Computed values

Au1 Ga1 Te2 [P3m1, no. 156], zinc atom occupying a gallium lattice site, doped with 25% zinc; DFT (LDA); N(E) within ~0.4 eV of E_F: 0.257 states/eV per atom
Sn2GeSi2 [Imm2]; DFT-PBEsol; N(E) within ~0.4 eV of E_F: 0.131 states/eV per atom; Hill shear modulus: 34.36 GPa; isotropic Young's modulus in the Voigt–Reuss–Hill (VRH) scheme: 86.83 GPa; Poisson's ratio (Hill): 0.263; Vickers hardness H_V from an empirical formula: 5.189 GPa
Au2 Ga2 In1 [P63/mmc, no. 194]; DFT-r2SCAN; N(E) within ~0.4 eV of E_F: 0.321 states/eV per atom
Mo1 N2 Ta1 [P63/mmc, no. 194]; DFT-r2SCAN; N(E) within ~0.4 eV of E_F: 0.267 states/eV per atom
C1 Ge1 Si2 [R3m, no. 160]; DFT (LDA); N(E) within ~0.4 eV of E_F: 0.195 states/eV per atom
Fe2AsCl [P4mm], S substituting for Cl, 12.5% S; DFT-PBEsol; N(E) within ~0.4 eV of E_F: 0.568 states/eV per atom; electron spin polarization in an energy window around E_F: -0.95 %; total spin moment per cell: 35.2 μ_B; maximum spin magnetic moment on a single atom: 2.251 μ_B
As1 Ga2 In3 Sb4 [R3m, no. 160], lead atom occupying an indium lattice site (site 1 of 3), doped with 11.1% lead; DFT-r2SCAN; N(E) within ~0.4 eV of E_F: 0.115 states/eV per atom
Au2Ag5PdIn2 [Pm]; DFT-PBEsol; N(E) within ~0.4 eV of E_F: 0.302 states/eV per atom; formation energy referenced to the R3m phases of AuAg3In and AuPd3In: -21.11 meV/atom
Au1 Cu1 Sn2 [P-3m1, no. 164]; DFT-PBE (remark: doubtful: the average over energy may be far from the value at the Fermi level itself, and can even change the other way); N(E) within ~0.4 eV of E_F: 0.332 states/eV per atom
As1 Cu1 Si1 Zr1 [P4/nmm, no. 129], hafnium atom occupying a zirconium lattice site, doped with 25% hafnium; RPBE; N(E) within ~0.4 eV of E_F: 0.205 states/eV per atom
Nb1 Se4 W1 [P-6m2, no. 187], neutral tungsten on the selenium site (next to 3 Nb), 24-atom simulation cell; optB88-vdW; N(E) within ~0.4 eV of E_F: 0.222 states/eV per atom
Hf1 N4 Ti1 Zr2 [R3m, no. 160], neutral zirconium vacancy defect (site 2 of 2), 32-atom simulation cell; DFT-PBE; N(E) within ~0.4 eV of E_F: 0.302 states/eV per atom
Cd1 Zn5 [P-6m2, no. 187], indium atom occupying a zinc lattice site (site 3 of 3), on 1 of 20 sublattice sites; revTPSS; N(E) within ~0.4 eV of E_F: 0.298 states/eV per atom
Nb2AlC MAX phase, neutral hydrogen interstitial, 32-atom simulation cell; DFT-PBE; N(E) within ~0.4 eV of E_F: 0.360 states/eV per atom
TaNbCN [Pmm2]; DFT-PBEsol; N(E) within ~0.4 eV of E_F: 0.522 states/eV per atom
C4 Ge2 Si5 Sn1 [P3m1, no. 156]; r2SCAN+D3(BJ)-ATM; N(E) within ~0.4 eV of E_F: 0.126 states/eV per atom